First-principles data

We ran r2SCAN+rVV10 on trigonal PbCdI3 in P-31m and found that its mean atomic volume is 41 A^3/atom.